Sc3NiGa3Si2 [P-62m]; PET-OMat-S (machine-learned potential); G$_{VRH}$: 55.52 GPa; E$_{VRH}$: 139.6 GPa; elastic stiffness c11: 150.6 GPa; elastic stiffness c12: 64.72 GPa; elastic stiffness c13: 65.61 GPa; elastic stiffness c33: 170.8 GPa
orthorhombic InGa$_5$PBi$_5$ [Pmm2, #25]; PET-OMat-S (machine-learned potential); G$_{VRH}$: 18.90 GPa; E$_{VRH}$: 48.39 GPa; Hill-averaged Poisson ratio: 0.280; longitudinal wave speed c$_L$ in a polycrystal: 3.065 km s⁻¹; isotropic aggregate V$_S$: 1.695 km s⁻¹; Debye temperature from elastic wave velocities: 176.4 K
triclinic MnAs$_4$ [P-1, #2]; SevenNet-l3i5 (machine-learned potential) (remark: doubtful); G$_{VRH}$: 29.89 GPa; E$_{VRH}$: 79.89 GPa; frequency of the highest optical mode at Γ in the computed cell: 278.3 cm^-1; Hill-averaged Poisson ratio: 0.337; longitudinal wave speed c$_L$ in a polycrystal: 4.487 km s⁻¹; isotropic aggregate V$_S$: 2.227 km s⁻¹
rhombohedral PbCdSe$_2$ [R-3m, #166]; GGA-PBEsol; G$_{VRH}$: 24.68 GPa; E$_{VRH}$: 65.44 GPa; elastic stiffness c11: 93.99 GPa; elastic stiffness c12: 45.95 GPa; elastic stiffness c13: 49.05 GPa
rhombohedral ordered Ba$_{0.5}$Ca$_{0.5}$SeO$_3$ [R-3, #148]; SevenNet-0+D3(BJ) (machine-learned potential); G$_{VRH}$: 21.54 GPa; E$_{VRH}$: 56.74 GPa; elastic stiffness c11: 102.5 GPa; elastic stiffness c12: 46.21 GPa; elastic stiffness c13: 37.91 GPa; elastic stiffness c33: 51.77 GPa
orthorhombic SrZn$_2$O$_3$ [Immm, #71]; MACE-MPA-0 (machine-learned potential); G$_{VRH}$: 56.25 GPa; E$_{VRH}$: 145.8 GPa; Hill-averaged Poisson ratio: 0.296; longitudinal wave speed c$_L$ in a polycrystal: 5.816 km s⁻¹; isotropic aggregate V$_S$: 3.132 km s⁻¹; Debye temperature from elastic wave velocities: 444.4 K
tetragonal SrCdZn [P4/nmm, #129]; PET-OMat-S (machine-learned potential) (remark: doubtful: it relaxed to a cell whose proportions differ from the given one's by over 8%); G$_{VRH}$: 13.45 GPa; E$_{VRH}$: 35.23 GPa; elastic stiffness c11: 41.08 GPa; elastic stiffness c12: 28.40 GPa; elastic stiffness c13: 22.33 GPa; elastic stiffness c33: 49.79 GPa
β-cristobalite silica [I-42d, #122]; PET-OMAD-S (machine-learned potential); G$_{VRH}$: 29.60 GPa; E$_{VRH}$: 61.65 GPa; E − E(P41212): -2.70 meV/atom; Hill-averaged Poisson ratio: 0.042; longitudinal wave speed c$_L$ in a polycrystal: 5.331 km s⁻¹; isotropic aggregate V$_S$: 3.687 km s⁻¹; vs expt.: SiO2 (amorphous): Young's modulus 70 GPa (293 K), longitudinal speed of sound 5968 m/s, or 5.968 km/s (293 K, fused silica); SiO2 (amorphous, fused quartz): shear modulus 31.2 GPa (298 K), transverse speed of sound 3764 m/s; SiO2 (amorphous, vitreous): Poisson's ratio 0.17 (298 K)
tetragonal ordered Cs$_{0.5}$Na$_{0.5}$MgAs [P4mm, #99]; PET-OMat-S (machine-learned potential); G$_{VRH}$: 10.83 GPa; E$_{VRH}$: 27.46 GPa; elastic stiffness c11: 57.20 GPa; elastic stiffness c12: 3.54 GPa; elastic stiffness c13: 9.49 GPa; elastic stiffness c33: 26.29 GPa
MgCu4P2 [P42/mnm]; PET-OMAD-S (machine-learned potential); G$_{VRH}$: 36.68 GPa; E$_{VRH}$: 99.61 GPa; elastic stiffness c11: 174.3 GPa; elastic stiffness c12: 88.76 GPa; elastic stiffness c13: 92.03 GPa; elastic stiffness c33: 157.2 GPa
cubic ordered Zn$_2$Sn$_{0.5}$Ge$_{0.5}$O$_4$ [F-43m, #216]; GGA-PBEsol; G$_{VRH}$: 53.05 GPa; E$_{VRH}$: 144.4 GPa; elastic stiffness c11: 219.3 GPa; elastic stiffness c12: 150.5 GPa; elastic stiffness c44: 70.94 GPa
rhombohedral BaCaBiBr [R-3m, #166]; PET-OMat-S (machine-learned potential); G$_{VRH}$: 11.99 GPa; E$_{VRH}$: 31.03 GPa; elastic stiffness c11: 41.10 GPa; elastic stiffness c12: 21.07 GPa; elastic stiffness c13: 17.46 GPa; elastic stiffness c33: 33.43 GPa
tetragonal Au$_4$CuSi [P4/mmm, #123]; PET-OMat-S (machine-learned potential); G$_{VRH}$: 8.17 GPa; E$_{VRH}$: 23.89 GPa; elastic stiffness c11: 128.5 GPa; elastic stiffness c12: 80.00 GPa; elastic stiffness c13: 104.8 GPa; elastic stiffness c33: 109.0 GPa
LiSr2AgO4 [P4/mmm]; SG4; G$_{VRH}$: 50.15 GPa; E$_{VRH}$: 127.5 GPa; elastic stiffness c11: 233.4 GPa; elastic stiffness c12: 48.07 GPa; elastic stiffness c13: 31.33 GPa
tetragonal CsLi$_2$TeI [I4mm, #107]; GGA-PBEsol; G$_{VRH}$: 9.00 GPa; E$_{VRH}$: 22.39 GPa; elastic stiffness c11: 32.03 GPa; elastic stiffness c12: 5.30 GPa; elastic stiffness c13: 9.27 GPa
Lu2Rh2Sb [Immm]; PET-OMat-S (machine-learned potential); G$_{VRH}$: 38.47 GPa; E$_{VRH}$: 103.7 GPa; Hill-averaged Poisson ratio: 0.348; longitudinal wave speed c$_L$ in a polycrystal: 3.873 km s⁻¹; isotropic aggregate V$_S$: 1.869 km s⁻¹; Debye temperature from elastic wave velocities: 228.8 K
monoclinic MgCuInTe$_2$S [Cm, #8]; GGA-PBEsol; G$_{VRH}$: 17.89 GPa; E$_{VRH}$: 48.01 GPa; frequency of the highest optical mode at Γ in the computed cell: 325.5 cm^-1; formation energy referenced to the Cm phases of MgCuInTe$_3$ and MgCuInS$_3$: 33.85 meV/atom; Hill-averaged Poisson ratio: 0.342; longitudinal wave speed c$_L$ in a polycrystal: 3.879 km s⁻¹
rhombohedral SrAl$_2$HfO$_6$ [R3, #146]; MACE-MPA-0 (machine-learned potential); G$_{VRH}$: 87.00 GPa; E$_{VRH}$: 219.6 GPa; elastic stiffness c11: 331.8 GPa; elastic stiffness c12: 124.5 GPa; elastic stiffness c13: 64.87 GPa; elastic stiffness c33: 244.0 GPa
TaVNbRu [P4mm]; MACE-MPA-0 (machine-learned potential); G$_{VRH}$: 69.90 GPa; E$_{VRH}$: 190.2 GPa; elastic stiffness c11: 358.2 GPa; elastic stiffness c12: 177.6 GPa; elastic stiffness c13: 152.4 GPa; elastic stiffness c33: 364.1 GPa
monoclinic BaAuO$_2$ [C2/m, #12]; r²SCAN; G$_{VRH}$: 26.36 GPa; E$_{VRH}$: 71.49 GPa; Hill-averaged Poisson ratio: 0.356; longitudinal wave speed c$_L$ in a polycrystal: 3.741 km s⁻¹; isotropic aggregate V$_S$: 1.769 km s⁻¹
MgCd2ZnO4 [P3m1]; GGA-PBEsol; G$_{VRH}$: 25.22 GPa; E$_{VRH}$: 70.38 GPa; elastic stiffness c11: 140.8 GPa; elastic stiffness c12: 87.79 GPa; elastic stiffness c13: 94.22 GPa; elastic stiffness c33: 186.9 GPa
Co2HfGe2 [I4/mmm]; PET-OMat-S (machine-learned potential); G$_{VRH}$: 66.02 GPa; E$_{VRH}$: 174.7 GPa; elastic stiffness c11: 221.0 GPa; elastic stiffness c12: 139.7 GPa; elastic stiffness c13: 125.1 GPa; elastic stiffness c33: 265.5 GPa
In4AlAs2Sb3 [Cm]; GGA-PBEsol; G$_{VRH}$: 24.11 GPa; E$_{VRH}$: 62.18 GPa; frequency of the highest optical mode at Γ in the computed cell: 302.3 cm^-1; Hill-averaged Poisson ratio: 0.289; theoretical Vickers hardness (H$_v$, empirical model): 3.641 GPa; longitudinal wave speed c$_L$ in a polycrystal: 3.875 km s⁻¹
tetragonal Sc$_3$CoNiZn [I4/mmm, #139]; r²SCAN; G$_{VRH}$: 46.17 GPa; E$_{VRH}$: 120.8 GPa; Hill-averaged Poisson ratio: 0.308; longitudinal wave speed c$_L$ in a polycrystal: 5.550 km s⁻¹; isotropic aggregate V$_S$: 2.923 km s⁻¹; Debye temperature from elastic wave velocities: 383.9 K
monoclinic Li$_3$AsSe$_3$S [Cm, #8]; PET-MAD-S 1.6 (machine-learned potential); G$_{VRH}$: 11.02 GPa; E$_{VRH}$: 29.31 GPa; Hill-averaged Poisson ratio: 0.330; longitudinal wave speed c$_L$ in a polycrystal: 3.631 km s⁻¹; isotropic aggregate V$_S$: 1.829 km s⁻¹; Debye temperature from elastic wave velocities: 214.7 K
Ca2MgSbBi [Cmc21]; GGA-PBEsol; G$_{VRH}$: 23.24 GPa; E$_{VRH}$: 57.26 GPa; Hill-averaged Poisson ratio: 0.232; longitudinal wave speed c$_L$ in a polycrystal: 3.681 km s⁻¹; isotropic aggregate V$_S$: 2.174 km s⁻¹; Debye temperature from elastic wave velocities: 232.3 K
rhombohedral Ca$_2$In$_4$S$_7$O [R3m, #160]; GGA-PBEsol; G$_{VRH}$: 10.74 GPa; E$_{VRH}$: 30.57 GPa; frequency of the highest optical mode at Γ in the computed cell: 398.5 cm^-1; formation energy referenced to the Fd-3m phases of CaIn$_2$O$_4$ and CaIn$_2$S$_4$: 40.72 meV/atom; Hill-averaged Poisson ratio: 0.422; longitudinal wave speed c$_L$ in a polycrystal: 4.428 km s⁻¹
cubic TiAuGa [F-43m, #216]; GGA-PBEsol; G$_{VRH}$: 49.58 GPa; E$_{VRH}$: 132.4 GPa; elastic stiffness c11: 173.9 GPa; elastic stiffness c12: 113.8 GPa; elastic stiffness c44: 69.35 GPa
monoclinic ordered Pb$_2$SnSe$_{0.5}$S$_{0.5}$Te$_2$ [Cm, #8]; PET-OMat-S (machine-learned potential); G$_{VRH}$: 11.68 GPa; E$_{VRH}$: 30.47 GPa; frequency of the highest optical mode at Γ in the computed cell: 162.9 cm^-1; Hill-averaged Poisson ratio: 0.304; longitudinal wave speed c$_L$ in a polycrystal: 2.405 km s⁻¹; isotropic aggregate V$_S$: 1.275 km s⁻¹
tetragonal Ca$_2$Ir$_2$ZnSi [P4mm, #99]; GGA-PBEsol; G$_{VRH}$: 42.55 GPa; E$_{VRH}$: 104.6 GPa; elastic stiffness c11: 154.3 GPa; elastic stiffness c12: 46.07 GPa; elastic stiffness c13: 35.78 GPa; elastic stiffness c33: 75.17 GPa
Au6Pd [P4/mmm]; EAM (force field); G$_{VRH}$: 28.89 GPa; E$_{VRH}$: 81.60 GPa; elastic stiffness c11: 174.1 GPa; elastic stiffness c12: 151.1 GPa; elastic stiffness c13: 141.3 GPa; elastic stiffness c33: 179.7 GPa
tetragonal gallium vanadate (GaVO$_4$) [I-4, #82]; PET-MAD-S 1.6 (machine-learned potential); G$_{VRH}$: 11.82 GPa; E$_{VRH}$: 25.38 GPa; elastic stiffness c11: 33.90 GPa; elastic stiffness c12: -15.89 GPa; elastic stiffness c13: 5.79 GPa; elastic stiffness c33: 40.70 GPa